Calculations on Ba7Bi3O2 (I4/mmm, #139) with r2SCAN meta-GGA yield a work of adhesion to sapphire(0001) by r2SCAN of 1.82 J/m².
Calculations on Y5Ge3 (P63/mcm) with r2SCAN meta-GGA yield a work of adhesion to sapphire(0001) by r2SCAN of 2.39 J/m².
Calculations on FeCo2Ge3 (Cmmm) (partner: sapphire(0001), face: (0 0 1)) with r2SCAN meta-GGA yield a work of adhesion to sapphire(0001) by r2SCAN of 0.90 J/m².
With r2SCAN meta-GGA, we obtain for RhIr3 (I4/mmm, #139) (partner: sapphire(0001), face: (0 0 1)) a work of adhesion to sapphire(0001) by r2SCAN of 1.26 J/m² and a wetting ratio with sapphire(0001) by r2SCAN of 0.21.
Calculations on HfMoTc2 (Fm-3m, #225) with r2SCAN meta-GGA yield a work of adhesion to sapphire(0001) by r2SCAN of 1.45 J/m², an energy of the interface with sapphire(0001) by r2SCAN of 3.24 J/m² and a wetting ratio with sapphire(0001) by r2SCAN of 0.26.
With r2SCAN meta-GGA, we obtain for Zr2Si (dizirconium silicide) (I4/mcm, #140) a work of adhesion to sapphire(0001) by r2SCAN of 1.83 J/m².